DFT results

LDA run on A15 Mo3Ge (space group Pm-3n), neutral C interstitial, 32-atom cell finished: density of states N(E) averaged over approximately EF ± 0.4 eV = 0.513 states/eV per atom
PBEsol run on In7P4As2Sb (space group Imm2), magnesium atom occupying an indium lattice site (Mg_In) (site 6 of 7), 1 in 14 finished: energy of substitution = -0.06 eV
r2SCAN run on pyrochlore Y2V2O7, scandium atom occupying a vanadium lattice site (Sc_V), 1 in 8 (remark: doubtful: the average over energy may be far from the value at the Fermi level itself, and can even change the other way) finished: density of states N(E) averaged over approximately EF ± 0.4 eV = 0.199 states/eV per atom
rSCAN run on Ca2HfZrSb4 (space group P2/m) finished: density of states N(E) averaged over approximately EF ± 0.4 eV = 0.214 states/eV per atom
LDA run on KNi2Sb2P2 (space group Immm), (100) surface, 12.6 Å film finished: work function φ = 4.11 eV
HSE06 run on Sr2Pt3Ga4Sn (space group P-4m2), Ca substituting for Sr, 1 in 8 finished: energy of substitution = 0.03 eV
HSE06 run on ZrO2 (zirconium(IV) oxide) (space group C2/m), (010)-oriented surface, 16.3 Å film finished: mean distance to the closest neighbouring atom = 2.026 Å, z_max − z_min of the slab's atomic positions = 14.97 Å, minimum distance between any two atoms = 1.935 Å
SCAN+rVV10 run on Mg3PdIn (space group C2/m) finished: theoretical energy gap = 0.00 eV